Simulation summary

Cu2FeSnS4 (I-42m) by HSE03 (remark: not the ground state) -> net magnetization 0.50 μB per atom
Fe2LuSi2 (I4/mmm, #139), (100) facet, 5.8 Å film by HSE06 -> net magnetization 1.08 μB per atom
NiPt3Co3 (R3m, #160) by r2SCAN -> net magnetization 1.07 μB per atom
MoRhCo2 (P3m1), (11-20) surface, 6.6 Å film by PBEsol -> net magnetization 0.82 μB per atom